Calculated properties

Li2ZnSnS4 (space group No. 31) by DFT (r2SCAN) -> E_f -1.1 eV/atom